r2SCAN predicts that the (010) surface of Cs2Zn3SiP4 (C222) has an E_vac − E_VBM of 1.5 eV.
r²SCAN+U gives K2MoF5 (C2/c) a mass per unit volume of 3.18 g/cc and a formation energy with respect to competing phases of -2 meV atom⁻¹.